Computed values

* La₃Au₃As₄ (space group C2/m): DFT-r2SCAN heat of formation -1.1 eV/atom
* K2AgSbI6 (space group P-3): r2SCAN+rVV10 heat of formation -0.9 eV/atom
* TlLu(CO₃)₂ (space group P321): PBE0 heat of formation -2.0 eV/atom
* orthorhombic GeS (space group Pnma): r2SCAN+rVV10 heat of formation -0.3 eV/atom; vs lab value: formation enthalpy -69 kJ/mol, or -0.358 eV/atom (orthorhombic)